Simulation summary

crystal, theory, remark, DH_298 (bond dissociation enthalpy) [kJ/mol]
gas-phase reaction CoEt(CO)4 → Co(CO)4 + Et, ωB97M(2)//PBE0-D3(BJ), far from the other functionals, 229.0